First-principles data

Within optB86b-vdW, hexagonal diamond silicon (+4.5% biaxial strain in the (0001) plane) is found to have a lowest optical phonon at the zone centre (negative if imaginary) of 96.92 cm⁻¹.
Hf$_2$VTiO$_8$ (Pmm2, orthorhombic) was studied in SevenNet-l3i5 (machine-learned potential) (remark: without LO-TO splitting), where its top optical phonon equals 719 cm-1.
Within GGA-PBEsol, Rb2MgZnF6 (P4/mmm) (+1.5% biaxial strain in the (001) plane, other dimensions held) is found to have a mean distance to the nearest neighbour of 2.222 Å, a shortest distance from Rb to its first shell of neighbours of 2.902 Å and a longest distance from Rb to its first shell of neighbours of 2.930 Å.
Within EAM (force field), WMo (Imma, orthorhombic) (+2.4% uniaxial strain along [010]) is found to have a volume of 16 Å³/atom.
Within PET-OMat-S (machine-learned potential), Mn$_6$SSe$_4$Te (P3m1, trigonal) is found to have an energy of formation of -0.3 eV/atom.
NbReS$_2$Se$_2$ (R3m, rhombohedral) was studied in LDA (VWN) (remark: doubtful: the average over energy may be far from the value at the Fermi level itself, and can even change the other way), where its density of states within about 0.2 eV of the Fermi level equals 0.665 states/eV per atom.
Within PBE+D3(BJ), TaReS$_4$ (P$\bar{6}$m2, hexagonal) is found to have a density of 7.664 g/cm³, a mean distance to the nearest neighbour of 2.425 Å, a lattice constant a of 3.262 Å, a lattice constant c of 11.65 Å and a mean distance from the Ta site to its 6 nearest neighbours of 2.457 Å.
Within GFN1-xTB (tight binding), B$_2$NP (R3m, rhombohedral) (+0.8% uniaxial strain along [0001]) is found to have an energy relative to the unstrained cell of 0.960 meV/atom and a uniaxial stress, positive in tension of 4.274 GPa.
Within LDA, a nanosheet of Ge$_2$AsP (+4.5% biaxial strain in its plane) is found to have a calculated smallest direct gap of 0.987 eV.
Within GGA-PBE, HfZr$_3$O$_8$ (P$\bar{4}$m2, tetragonal) is found to have a volume of 11 Å³/atom.
SrAl$_2$TiO$_6$ (P4/mmm, tetragonal) was studied in r²SCAN, where its calculated band gap equals 0.6 eV.
Within r²SCAN, a nanosheet of Al$_2$SeS is found to have an electron affinity of 3.9 eV.